DFT results

RPBE//r2SCAN+rVV10 predicts that the etch step (*O)SiF3 + SF4(g) → *OSF3 + SiF4(g) (SF4 breaking the last Si-O back bond; once the site has reacted with 2 HF) on α-cristobalite SiO2(101) at a single-silanol coverage of 4.9 groups/nm² (in-plane cell area of 1.63 nm²) (remark: r2SCAN+rVV10 missed its lab check on barriers) has an activation barrier (from the adsorbed state) of 1.85 eV, a transition-state energy (relative to the separated reactants) of 1.87 eV and a reverse barrier (from the adsorbed products) of 1.50 eV. HSE06 ΔSCF on r2SCAN+rVV10 geometries predicts that a Si atom (in SiH3; bonded to 3 H, and to O of the surface) of the adsorbed product of the step O-H* + Si2H6 → O-SiH3* + SiH4 on hydroxylated α-Al2O3(0001) surface with 15.3 bridging OH groups per nm² (adsorbate coverage of 0.73 per nm²) (remark: its lab check passed, but had no case like this; the product may have lower forms) has a core-level Si 2p3/2 binding energy (from the vacuum level of the adsorbate-free surface, calibrated to one measured line) of 105.60 eV. PBEsol gives the [11-2]-oriented open step on the nitrogen-terminated (111) face of TiN (titanium(III) nitride) in No. 225 (unreconstructed single-layer step, from vicinal (153) with terrace width 4.5 Å, most stable edge termination in PBEsol at midpoint chemical potentials, its lowest-coordinated atom being 3-fold coordinated N, deficient by 1 N per period relative to the bulk and terraces, for the 5-fold coordinated N atom (2.53 Å cutoff)) an outward displacement from the bulk site (normal to the vicinal surface) of -0.03 Å and a mean change in its bond lengths from the bulk of -1.2 %. transition-state theory on r2SCAN+rVV10 gives the etch step CCl4(g) → CCl3 (on 1 Ga and 1 O) + Cl (on 2 Zn) (CCl4 breaking its C-Cl bond) on clean amorphous InGaZnO4 surface (cell area 1.16 nm²) (remark: not checked against measurements; one patch of a glass that a learned potential made; the saddle may be that of another motion) a log10 of the rate constant of crossing the barrier in s⁻¹ (from the adsorbed state, 25 °C) of 5.3, a log10 of the rate constant of crossing the barrier in s⁻¹ (from the adsorbed state, 250 °C) of 8.6 and a log10 of the rate constant of crossing the barrier in s⁻¹ (from the adsorbed state, 600 °C) of 10.4. PBE0-D3(BJ)//ωB97X-D3(BJ) predicts that the gas-phase dissociative electron attachment e⁻ + ZnF(acac) → ZnF + acac⁻ (acac: acetylacetonato) (remark: not checked against measurements) has a thermochemical threshold energy at 0 K of 1.29 eV. r2SCAN gives off-center substitutional O at the Rh site in RhAl (rhodium aluminide) in No. 221 a relaxation volume (216-site supercell) of -1.1 Å³, a distance from the defect atom to the nearest Al atom of 2.00 Å, a displacement of the O defect atom from the center of its site of 1.15 Å and a Bader charge of the O defect atom of -1.70 e. LAK ΔSCF on r2SCAN geometries predicts that an O atom (of a hydroxyl; neighbours Ga at 1.96 Å (which has 5 O), In at 2.26 Å (6 O); H at 0.993 Å; 0.99 Å from the defect) at interstitial H (charge -1; as a hydroxyl; nearest metals Ga at 2.6 Å, In at 2.7 Å, In at 2.8 Å, In at 2.9 Å and Zn at 2.9 Å) in a-InGaZnO (In:Ga:Zn = 1:4:1) (remark: a learned potential made the glass; metals trap two of the electrons, and in HSE06 such forms are almost never as stable as charge +1; includes a lasting rearrangement of the glass; without the cell's charged background, about 0.2 eV higher per unit of positive charge) has a core-level O 1s binding-energy shift (relative to its element's mean in the defect-free film) of 0.03 eV. r2SCAN-D4//ωB97X-D3(BJ) gives the gas-phase dissociative ionization e⁻ + P(SiH3)2 → P(SiH3)⁺ (rearranged) + SiH3 + 2 e⁻ (remark: not checked against measurements) a thermochemical threshold energy at 0 K of 10.90 eV.